When LiPt3B (space group P-62m, No. 189) (r2SCAN-optimized geometry) is calculated with LAK + Boltzmann transport with a constant mean free path (remark: the same calculation in r2SCAN missed its lab check; so anisotropic that a polycrystal's value can lie far from the mean), the initial slope dρ_H/dB of the ordinary Hall resistivity for B ∥ a at 295 K (negative if electron-like) is 0.819 ×10⁻¹⁰ m³/C, the ordinary weak-field Hall coefficient at 295 K with the field along the c axis (negative for electron-like carriers) is -3.93 ×10⁻¹⁰ m³/C and the direction-averaged ordinary low-field Hall coefficient RH at 295 K (negative for electrons) is -0.764 ×10⁻¹⁰ m³/C.
When an O atom (bonded to 2 In, 1 Ga and 1 Zn; 3.99 Å from the defect) at an O vacancy holding one H (charge +1; as H on metal; the missing O was bonded to 1 In and 3 Zn; nearest metals Zn at 2.0 Å, Zn at 2.1 Å, Zn at 2.4 Å, In at 2.5 Å and In at 3.0 Å) in amorphous mixed oxide of indium, gallium and zinc in the atomic proportions 3:1:1 is calculated with r2SCAN (remark: not checked against measurements; a learned potential made the glass; without the cell's charged background, about 0.2 eV higher per unit of positive charge; with the core hole its sign may differ), the initial-state contribution to the O 1s binding energy shift from the average over O atoms in the defect-free film is 0.68 eV and the O 1s BE shift (initial state only, same atom, defective minus pristine) is 0.50 eV.
We ran RPBE//r2SCAN+rVV10 on the etch step *TiBr + HBr(g) → *TiBr-Br + H (on 1 O) (HBr splitting its H-Br bond; once the site has reacted with 1 HBr) on bare (101) surface of anatase TiO2 (cell area 1.16 nm²) (remark: not checked against measurements; other bonds change too; the product isn't quite the equation's) and found that its reaction energy from separated reactants to product is -0.44 eV.
When the second transition state in the aqueous cleavage of the Si-N bond of Si(NH2)F2-N(SiH3)2 (a cluster model of silicon nitride) by acid hydrolysis with H3O⁺ (3 further explicit waters, etchant at 1 mol/L, associative path; at this point: H transfer) is calculated with B3LYP-D4/C-PCM, the Si(central)–N(leaving) bond length is 1.722 Å and the imaginary frequency magnitude is 214 1/cm.
We ran RPBE on a Si dangling bond backed by two C and one N near the nitrided SiO2/4H-SiC(11-20) interface (0.6 Å into the 4H-SiC from interface 1, total charge 0, reaction: Si-H + H2O → Si-OH + H2) (remark: one path at one site in one model; not checked against measurements) and found that its forward activation energy is 0.92 eV, its activation energy of the reverse reaction is 1.38 eV and its EFS − EIS is -0.46 eV.
We ran spin-polarized r2SCAN+rVV10 on geometries relaxed without spin on tetragonal (P4mm) BaTiO3(001) sandwiched between RuO2-terminated SrRuO3(001) electrodes under short-circuit conditions (13-cation-layer film, BaO termination, SrRuO3 (cubic perovskite) strained to the film lattice, abrupt monodomain model) (remark: the same calculation in r2SCAN+rVV10 missed its lab check; sensitive to spin; includes any change in the interface's bonding) and found that its switching-induced shift of the electron injection barrier (P away from minus toward the electrode) is 0.52 eV.
We ran r2SCAN on an O–N defect pair (O_i–N_Ge) in Ge (minimum-energy configuration at every charge state) and found that its lowest eigenvalue of the elastic dipole tensor in charge state 0 (positive for lattice expansion) is -10.8 eV, its P2 (q = 0), elastic dipole tensor eigenvalue with P1 ≤ P2 ≤ P3 (positive for expansion) is -3.1 eV and its P1 in the 0 charge state (elastic dipole principal values ordered P1 ≥ P2 ≥ P3, positive for dilatation of the crystal) is 6.7 eV.
When the V_Al–H complex in Ni3Al (space group Pm-3m, No. 221) (H-Ni coordination number 5, one Ni leaves its site to form the antisite Ni_Al) is calculated with r2SCAN (remark: run without spin, though r2SCAN would give the crystal moments), the Bader charge on H is -0.21 e and the V_Bader(H) is 3.4 Å³.
We ran DD-RSH-CAM on Hf on Ti's site in tetragonal BaTiO3 (space group P4mm) (remark: the perfect host is probably unstable at 0 K; this charge state isn't settled) and found that its d_min(Hf–O), q = +1 is 2.01 Å, its displacement of Hf from the lattice site in charge state +1 is 0.09 Å, its d_min(Hf–O), q = 0 is 2.01 Å and its displacement of Hf from the lattice site in charge state 0 is 0.08 Å.
We ran transition-state theory on rev-vdW-DF2//r2SCAN+rVV10 on the reaction HfCp(OMe)3 → Hf(C5H5)(OMe)2* + OMe* (HfCp(OMe)3 = (cyclopentadienyl)trimethoxohafnium) on a-Al2O3 (7.2 OH/nm²) (supercell area 1.11 nm², p_gas = 10 Pa) (remark: this method missed its lab check on sticking probabilities; a lower path may exist; crowded by its periodic images; one patch of a glass that a learned potential made; the slab has a lower form; with estimated vibrations) and found that its common logarithm of the forward reaction rate coefficient (per second, from the adsorbed state) at 250 °C is 6.6.
We ran scalar-relativistic Hartree-Fock on an isolated pair of neutral Cs and Tl atoms (lowest electronic state found, spin-unrestricted) (remark: unlike r2SCAN's) and found that its net number of unpaired electrons at 0.6 Å is 2 and its net number of unpaired electrons at 0.7 Å is 6.
When HCOOH adsorbed on Rh(111) precovered with 6.0 CO per nm² (1.01 nm² cell) is calculated with rev-vdW-DF2, the net charge of the adsorbed species by Bader analysis is 0.12 e, the ΔΦ_ads is -0.80 eV and the highest harmonic vibrational frequency of the adsorbate is 3512 1/cm.